Simulation summary

Q: What does DFT (LDA) give for polar orthorhombic (Pca21) Hf0.5Zr0.5O2 with La on 12.5% of the cation sites and compensating vacancies on 3.12% of the O sites (clamped to the polar phase's (111) plane at 0% biaxial strain, in its own lowest orientation, one quasi-random Hf14Zr14La4O62 cell) (remark: not checked against measurements)?
A: The calculated E_g (counting any defect levels) is 3.64 eV.

Q: What does DFT (r2SCAN) give for tetragonal (P42/nmc) Hf0.75Zr0.25O2 with Ga on 6.25% of the cation sites and compensating vacancies on 1.56% of the O sites (stress-free, one quasi-random Hf23Zr7Ga2O63 cell) (remark: not checked against measurements; the tetragonal cell is distorted, and is tetragonal only on average)?
A: The calculated E_g (counting any defect levels) is 4.61 eV.

Task: estimate the HSE06 on r2SCAN+rVV10 geometries result for Be/Si co-doped rocksalt GaN with 16.7% Be and 16.7% Si on the cation sites (0 GPa, Ga32Be8Si8N48 quasirandom supercell, single configuration) (remark: this method missed its lab check).
Answer: calculated E_g (counting any defect levels) 2.79 eV

Task: estimate the HSE06 on r2SCAN+rVV10 geometries result for polar orthorhombic Hf0.5Zr0.5O2 whose cation sites are 6.25% La and 6.25% Gd, with 3.12% of the O sites vacant to compensate (unstressed, one Hf14Zr14La2Gd2O62 SQS, uniform polarization inversion, SA-type oxygen displacement across the cation planes, Pbcm structure on the path) (remark: 4f levels left out).
Answer: calculated E_g (at the transition state) 4.81 eV

Q: What does HSE06 on r2SCAN+rVV10 geometries give for magnesium and zirconium co-doped AlN, hexagonal BN-like polymorph with planarity enforced, 16.7% and 16.7% of cation sites respectively (lattice-matched in plane to wurtzite (0001), biaxially strained by +1%, one SQS supercell (Al32Mg8Zr8N48)) (remark: this method missed its lab check)?
A: The calculated E_g (counting any defect levels) is 1.66 eV.

Q: What does r2SCAN+rVV10 give for a bilayer of PtSSe (Se-Pt-S from the bottom) on PtSSe (S-Pt-Se from the bottom) in AbC AbC stacking (sites lettered from the bottom, anions in capitals) (remark: not checked against measurements)?
A: The calculated E_g is 1.24 eV.

Q: What does HSE06 on r2SCAN+rVV10 geometries give for cation-codoped polar orthorhombic ZrO2 containing Sc (12.5% of cation sites) and Mo (6.25% of cation sites) (σ = 0, Zr26Sc4Mo2O64 SQS (one configuration), homogeneous P reversal through P4_2/nmc)?
A: The calculated E_g (at the transition state) is 3.30 eV.

Task: estimate the DFT (PBEsol) result for anatase-type TiO2 doped with 1 Ti-site Er and 1 O-site F per 16 formula units (lowest-energy configuration found, zero stress, space group Pm) (remark: not checked against measurements; 4f levels left out).
Answer: calculated E_g 2.16 eV